Simulation summary

Within a mean-field microkinetic model on RPBE//rev-vdW-DF2 (worse than guessing on published processes), thermal ALD of CoSi2 on Co/Si-terminated CoSi2(110) from Co(tmeda)Cl2, then SiHCl3, then H2 (doses: 10 Pa for 2 s then 100 Pa for 10 s then 100 Pa for 10 s, with 5 s purges, tmeda: tetramethylethylenediamine) (remark: this model missed its lab check; growth from the precursor alone may be false; the model has no sink for the precursor's carbon, so any that stays limits growth; some by-products' volatility is assumed; no growth of CoSi2; that may be false, as this functional puts deposition too far uphill) is found to have a net growth per cycle (GPC) of Co at 100 °C of 0.00 atoms/nm², a net growth per cycle (GPC) of Si at 100 °C of 0.00 atoms/nm², a net growth per cycle (GPC) of Co at 200 °C of 0.00 atoms/nm² and a net growth per cycle (GPC) of Si at 200 °C of -0.058 atoms/nm².